rutile CrO2 by LDA (remark: not the ground state) => density of states N(E) averaged over approximately EF ± 0.2 eV 0.734 states/eV per atom, largest local spin magnetic moment μ_spin 1.399 μ_B
Al1 B2 N2 P1 in Imm2, #44, -3.6% equibiaxial strain in (001) by r2SCAN => density of states N(E) averaged over approximately EF ± 0.2 eV 0.098 states/eV per atom